Simulation summary

Calculations on an O atom (bonded to 1 In, 1 Ga and 2 Zn at 1.86 to 2.34 Å) in underdense amorphous InGaZnO4 of density 5.24 g/cm³ (undefected host, quenched structure no. 5) with r2SCAN meta-GGA (remark: such values missed their lab check; a learned potential made the glass) yield a ¹⁷O NMR quadrupolar coupling parameter C_Q of 3.97 MHz and an electric field gradient asymmetry parameter of 0.23.